DFT results

Task: estimate the ωB97M-V/SMD//B3LYP-D4 result for the attack of H3PO4(aq) that breaks the Si–N bond of Si(NH2)3-NHSi(OH)3 (a cluster representing silicon nitride) (3 further explicit waters, etchant at 1 mol/L, associative path) (remark: this method missed its lab check).
Answer: ΔG of the reactant complex vs. separated reactants (25 °C) -20.8 kJ mol⁻¹, Gibbs free energy difference ΔG at 25 °C of transition state 1 (Si-O formation accompanied by H transfer) with respect to the sum of the isolated reactants 3.1 kJ mol⁻¹, G(first intermediate, adduct) − G(separated reactants) at 25 °C -81.6 kJ mol⁻¹, G_rel of the 2nd TS (H transfer, 25 °C, reference: reactants at infinite separation) -25.3 kJ mol⁻¹, ΔG(IM2) relative to isolated reactants (adduct, T = 25 °C) -43.3 kJ mol⁻¹ and Gibbs free energy of the third intermediate (adduct) relative to the separated reactants at 25 °C -53.3 kJ mol⁻¹

Q: What does DLPNO-CCSD(T)/CBS//B3LYP-D4 plus ωB97M-V/SMD solvation give for water attack on the SiN_x model cluster Si(NH2)(OH)2-NHSiH3 in the aqueous phase with rupture of the Si–N bond (3 further explicit waters, in pure water, associative path) (remark: this method missed its lab check)?
A: The ΔG of the reactant complex vs. separated reactants (25 °C) is 23.8 kJ mol⁻¹, the first transition-state Gibbs energy referenced to infinitely separated reactants (silicon–oxygen bond formation and 2 hydrogen transfers, 25 °C) is 62.2 kJ mol⁻¹, the G(first intermediate, adduct) − G(separated reactants) at 25 °C is -7.9 kJ mol⁻¹, the G_rel of the 2nd TS (H transfer, 25 °C, reference: reactants at infinite separation) is 40.9 kJ mol⁻¹, the ΔG(IM2) relative to isolated reactants (adduct, T = 25 °C) is 39.8 kJ mol⁻¹ and the Gibbs free energy of the third intermediate (adduct) relative to the separated reactants at 25 °C is 21.8 kJ mol⁻¹.

Task: estimate the LC-ωPBE-D3(BJ)/SMD//B3LYP-D4 result for the aqueous cleavage of the Si-O bond of Si(OH)2-O in the ring Si(OH)2O(SiH2O)4 (a cluster model of SiO2) by OH⁻ (3 further explicit waters, etchant at 1 mol/L, associative path) (remark: this method missed its lab check).
Answer: ΔG of the reactant complex vs. separated reactants (25 °C) -23.4 kJ mol⁻¹, Gibbs free energy difference ΔG at 25 °C of transition state 1 (Si-O formation accompanied by H transfer) with respect to the sum of the isolated reactants 42.0 kJ mol⁻¹, relative Gibbs energy of the intermediate adduct (25 °C, separated reactants taken as zero) 1.9 kJ mol⁻¹, ΔG_TS2 relative to the free reactants (Si-O breaking, T = 25 °C) 25.2 kJ mol⁻¹ and ΔG(separated reactants → product complex) at 25 °C -23.6 kJ mol⁻¹

Q: What does ωB97M-V/SMD//B3LYP-D4 give for Ge-H scission by F⁻(aq) (SiGe model cluster: GeH2(SiH3)-H) (3 further explicit waters, etchant at 1 mol/L, direct path with no adduct) (remark: this method missed its lab check)?
A: The ΔG of the reactant complex vs. separated reactants (25 °C) is 34.0 kJ mol⁻¹, the free energy change at 25 °C from the separate reactants to the transition state for Ge-F bond making, Ge-H bond breaking and H transfer is 178.4 kJ mol⁻¹ and the ΔG(separated reactants → product complex) at 25 °C is 49.9 kJ mol⁻¹.

Q: What does ωB97M-V/C-PCM//B3LYP-D4 give for the aqueous cleavage of the In-P bond of InCl2(H2O)-PH2 (a cluster model of InP) by HBr (3 further explicit waters, etchant at 1 mol/L, its parts already together, a path on which the metal first binds the new group) (remark: this method missed its lab check; includes the metal's uptake of water; the metal may hold too few waters)?
A: The ΔG of the reactant complex vs. separated reactants (25 °C) is 13.9 kJ mol⁻¹, the ΔG of TS1 for In-Br bond formation at 25 °C with respect to the separate reactants is 17.9 kJ mol⁻¹, the G(first intermediate) − G(separated reactants) at 25 °C (intermediate with the bond intact and a new non-water group on the metal) is -14.7 kJ mol⁻¹, the G_rel of the 2nd TS (H transfer, 25 °C, reference: reactants at infinite separation) is 27.9 kJ mol⁻¹, the Gibbs free energy change at 25 °C from the separated reactants to the second intermediate, with the bond intact and a new non-water ligand on the metal center is -43.5 kJ mol⁻¹ and the Gibbs free energy change from the isolated reactants to transition state 3 (indium–phosphorus bond scission) at 25 °C is -31.0 kJ mol⁻¹.

Q: What does ωB97M-V/C-PCM//B3LYP-D4 give for peracetic acid oxidation of the Si–H bond of the Si model cluster Si(SiH3)3–H in aqueous solution (3 further explicit waters, etchant at 1 mol/L, one-step oxidation) (remark: this method missed its lab check)?
A: The ΔG of the reactant complex vs. separated reactants (25 °C) is 33.0 kJ mol⁻¹ and the ΔG(separated reactants → product complex) at 25 °C is -374.9 kJ mol⁻¹.

Q: What does LC-ωPBE-D3(BJ)/SMD//B3LYP-D4 give for the aqueous cleavage of the Si-Si bond of SiH(NH2)2-SiH3 (a cluster model of silicon-rich nitride) by HF2⁻ (3 further explicit waters, etchant at 1 mol/L, associative path) (remark: this method missed its lab check)?
A: The ΔG of the reactant complex vs. separated reactants (25 °C) is 32.0 kJ mol⁻¹, the G(first intermediate, adduct) − G(separated reactants) at 25 °C is -30.1 kJ mol⁻¹, the free energy of the second transition state (formation of the Si–F bond) relative to the isolated reactants at 25 °C is 34.4 kJ mol⁻¹, the ΔG(IM2) relative to isolated reactants (adduct, T = 25 °C) is 3.1 kJ mol⁻¹, the Gibbs energy of the third transition state relative to the separated reactants (Si-Si breaks, 25 °C) is 41.8 kJ/mol and the free energy of the third intermediate, with the bond cleaved and a new group attached to the centre, with respect to the isolated reactants at 25 °C is -5.2 kJ mol⁻¹.

Task: estimate the LC-ωPBE-D3(BJ)/SMD//B3LYP-D4 result for the wet chemical oxidation of the Si-Ge bond in SiGe (cluster model SiH2(OH)-GeH3) by aqueous H2O2 (3 further explicit waters, etchant at 1 mol/L, multistep oxidation) (remark: this method missed its lab check).
Answer: ΔG of the reactant complex vs. separated reactants (25 °C) 26.3 kJ mol⁻¹, G(first intermediate, adduct) − G(separated reactants) at 25 °C 92.3 kJ mol⁻¹, ΔG(IM2) relative to isolated reactants (adduct, T = 25 °C) 41.4 kJ mol⁻¹, Gibbs energy of the third transition state relative to the separated reactants (Ge-O forms, Si-Ge breaks, O-O breaks and H transfer, 25 °C) 108.4 kJ/mol and ΔG(separated reactants → product complex) at 25 °C -437.6 kJ mol⁻¹